{"formula": "Ti4VN5", "sg": "R-3m, no. 166", "xc": "GFN1-xTB (tight binding)", "min. optical phonon freq. at Γ (imag. as negative) [cm⁻¹]": 94.18}
{"formula": "BiNbO4", "sg": "Cmmm", "xc": "MACE-MPA-0 (machine-learned potential)", "min. optical phonon freq. at Γ (imag. as negative) [cm⁻¹]": -175.2}
{"formula": "GeSi5C6", "sg": "P3m1, no. 156", "case": "-4.5% (0001) biaxial strain", "xc": "SevenNet-l3i5 (machine-learned potential)", "min. optical phonon freq. at Γ (imag. as negative) [cm⁻¹]": 104.4}
{"formula": "WZrS2Te2", "sg": "P-6m2, no. 187", "xc": "r²SCAN+rVV10", "min. optical phonon freq. at Γ (imag. as negative) [cm⁻¹]": 21.78}
{"formula": "Si3C2Ge", "sg": "Cmc21", "xc": "GFN1-xTB (tight binding)", "remark": "doubtful: it relaxed to a cell whose proportions differ from the given one's by over 8%", "min. optical phonon freq. at Γ (imag. as negative) [cm⁻¹]": 56.59}
{"formula": "MoSSe", "sg": "P-6m2", "case": "-1% uniaxial strain along [0001]", "xc": "GFN1-xTB (tight binding)", "remark": "doubtful: it relaxed to a cell whose proportions differ from the given one's by over 8%", "min. optical phonon freq. at Γ (imag. as negative) [cm⁻¹]": 21.39}
{"formula": "ordered Sn0.25Si0.75C", "sg": "P-43m, no. 215", "case": "+1% (111) biaxial strain", "xc": "GGA-PBEsol", "min. optical phonon freq. at Γ (imag. as negative) [cm⁻¹]": 216.7, "one-third of the trace of the high-frequency dielectric tensor": 8.077, "static refractive index n(0) averaged over directions": 2.842}
{"formula": "ordered ZnS0.5Te0.5", "sg": "P3m1, no. 156", "xc": "GGA-PBEsol", "min. optical phonon freq. at Γ (imag. as negative) [cm⁻¹]": 47.47}
{"formula": "β-MoSi2", "case": "uniaxial strain ∥ [1-100]: +2.4%, transverse dimensions constant", "xc": "PET-OMAD-S (machine-learned potential)", "min. optical phonon freq. at Γ (imag. as negative) [cm⁻¹]": 180.3}
{"formula": "Zr3PtSi4", "sg": "Pm, no. 6", "xc": "SevenNet-0 (machine-learned potential)", "min. optical phonon freq. at Γ (imag. as negative) [cm⁻¹]": 80.28}
{"formula": "Zr2Ge2SeO", "sg": "P4mm, no. 99", "xc": "MACE-MPA-0 (machine-learned potential)", "min. optical phonon freq. at Γ (imag. as negative) [cm⁻¹]": -218.1}
{"formula": "β-Bi2Pd", "case": "+2.4% (001) biaxial strain", "xc": "LDA", "min. optical phonon freq. at Γ (imag. as negative) [cm⁻¹]": 45.33}